r2SCAN predicts that monoclinic InVO₂(SeO₃)₂ (#6) has a NLO coefficient d_powder of 8.33 pm/V, a largest nonlinear optical coefficient d with fundamental and second harmonic polarised in the same direction of 13.0 pm/V and a Miller's delta of 0.286 pm/V. r2SCAN gives ZnIn2Te4 (P-42m) a NLO coefficient d_powder of 84.7 pm/V, a largest nonlinear optical coefficient d with fundamental and second harmonic polarised in the same direction of 116 pm/V and a Miller's delta of 0.178 pm/V. r2SCAN predicts that hexagonal Ba₇Cl₂F₁₂ (#174) has a NLO coefficient d_powder of 0.11 pm/V, a largest nonlinear optical coefficient d with fundamental and second harmonic polarised in the same direction of 0.16 pm/V and a Miller's delta of 0.029 pm/V. r2SCAN predicts that orthorhombic PtOF₂ (#29) has a NLO coefficient d_powder of 17.6 pm/V, a largest nonlinear optical coefficient d with fundamental and second harmonic polarised in the same direction of 31.7 pm/V and a Miller's delta of 0.177 pm/V. r2SCAN predicts that monoclinic CaNb₂F₁₂ (#5) has a NLO coefficient d_powder of 0.07 pm/V, a largest nonlinear optical coefficient d with fundamental and second harmonic polarised in the same direction of 0.11 pm/V and a Miller's delta of 0.035 pm/V. r2SCAN predicts that rhombohedral ordered CdSe₀.₂S₀.₈ (#160) has a NLO coefficient d_powder of 14.5 pm/V, a largest nonlinear optical coefficient d with fundamental and second harmonic polarised in the same direction of 21.4 pm/V and a Miller's delta of 0.140 pm/V. r2SCAN predicts that hexagonal NiO₂ (nickel dioxide) (#186) has a NLO coefficient d_powder of 5.19 pm/V, a largest nonlinear optical coefficient d with fundamental and second harmonic polarised in the same direction of 6.03 pm/V and a Miller's delta of 0.006 pm/V. r2SCAN predicts that KMgPO4·H2O (Pmn21) has a NLO coefficient d_powder of 0.50 pm/V, a largest nonlinear optical coefficient d with fundamental and second harmonic polarised in the same direction of 1.16 pm/V and a Miller's delta of 0.169 pm/V.